First-principles data

Task: estimate the HSE06 result for interstitial Zr in diamond cubic Si (space group Fd-3m) (charge 0, spin 1, about C3v symmetry, nucleus: Si with 4 Si at 2.35 to 2.36 Å, 5.96 Å from the atom with the most spin, mean of 6 alike) (remark: the ground state is unsure; not fully relaxed; the isotropic part lacks core polarization).
Answer: ²⁹Si Fermi contact term -5.92 MHz and silicon-29 dipolar hyperfine coupling constant (A∥ − A<sub>iso</sub>)/2 -0.36 MHz